crystal  symmetry  method  wavenumber of the lowest-lying optical phonon at the Brillouin zone centre (negative if imaginary) [cm⁻¹]
Li₃NbO₄  #121  MACE-MPA-0+D3(BJ) (machine-learned potential)  226.5
GeIr₃  #225  r²SCAN  -84.99
GeInSc  #63  HSE  47.28
AuSn4P2  C2/m  SevenNet-0 (machine-learned potential)  29.94
Mg₅Zr₄  #139  HSE  121.9
AsAu₃O₆  #65  SevenNet-l3i5 (machine-learned potential)  -297.6
Ga2In4AsSb5  Pmm2  MACE-MPA-0 (machine-learned potential)  32.92
Cu₃NiPt  #44  SevenNet-l3i5 (machine-learned potential)  66.66